Q: What does DFT (r2SCAN) give for trigonal Nb₂MgBa₃O₉ (space group P3̄m1)?
A: The r²SCAN bandgap excluding SOC is 3.30 eV.

Q: What does DFT (r2SCAN) give for CsPuBS4 (space group P-1)?
A: The E(VB) − E(VB−1) in the spin channel of the valence-band maximum is 0.12 eV.